{"compound": "film of a-La0.6Sc0.4O1.5 on AlGaAs2", "method": "DFT (r2SCAN)", "remark": "a learned potential made the glass; this method failed its lab check", "gate insulator density ρ_ins [g cm⁻³]": 5.268, "ion-clamped dielectric constant of the insulator": 4.148}
{"compound": "amorphous La0.6Ba0.4O1.3 on 4H-SiC", "method": "DFT (r2SCAN)", "remark": "a learned potential made the glass", "gate insulator density ρ_ins [g cm⁻³]": 5.443, "ion-clamped dielectric constant of the insulator": 3.773}
{"compound": "film of a-Hf0.7Ge0.3O1.45N0.36 on 4H-SiC", "method": "DFT (r2SCAN)", "remark": "a learned potential made the glass", "gate insulator density ρ_ins [g cm⁻³]": 7.678, "ion-clamped dielectric constant of the insulator": 4.184}
{"compound": "amorphous TaYO4 on Si", "method": "DFT (r2SCAN)", "remark": "a learned potential made the glass; this method failed its lab check", "gate insulator density ρ_ins [g cm⁻³]": 6.546, "ion-clamped dielectric constant of the insulator": 3.909}
{"compound": "film of a-SiZnO3 on GaN", "method": "DFT (r2SCAN)", "remark": "a learned potential made the glass", "gate insulator density ρ_ins [g cm⁻³]": 3.373, "ion-clamped dielectric constant of the insulator": 2.612}
{"compound": "film of a-La0.9Ga0.1O1.5 on GaN", "method": "DFT (r2SCAN)", "remark": "a learned potential made the glass", "gate insulator density ρ_ins [g cm⁻³]": 5.923, "ion-clamped dielectric constant of the insulator": 4.072}
{"compound": "film of a-Al2Si2O7 on InP", "method": "DFT (r2SCAN)", "remark": "a learned potential made the glass; this method failed its lab check", "gate insulator density ρ_ins [g cm⁻³]": 2.375, "ion-clamped dielectric constant of the insulator": 2.264}
{"compound": "film of a-Zn0.6La0.4O1.2 on Si", "method": "DFT (r2SCAN)", "remark": "a learned potential made the glass; this method failed its lab check", "gate insulator density ρ_ins [g cm⁻³]": 5.802, "ion-clamped dielectric constant of the insulator": 4.058}
{"compound": "film of a-Ga0.9Dy0.1O1.5 on SiGe3", "method": "DFT (r2SCAN)", "remark": "a learned potential made the glass; this method failed its lab check", "gate insulator density ρ_ins [g cm⁻³]": 5.430, "ion-clamped dielectric constant of the insulator": 3.456}
{"compound": "film of a-La0.9Si0.1O1.55 on 4H-SiC", "method": "DFT (r2SCAN)", "remark": "a learned potential made the glass", "gate insulator density ρ_ins [g cm⁻³]": 5.859, "ion-clamped dielectric constant of the insulator": 4.003}
{"compound": "film of a-Ga2Mg2O5 on GaN", "method": "DFT (r2SCAN)", "remark": "a learned potential made the glass", "gate insulator density ρ_ins [g cm⁻³]": 4.073, "ion-clamped dielectric constant of the insulator": 3.116}
{"compound": "film of a-MgO on 4H-SiC", "method": "DFT (r2SCAN)", "remark": "a learned potential made the glass", "gate insulator density ρ_ins [g cm⁻³]": 2.906, "ion-clamped dielectric constant of the insulator": 2.899}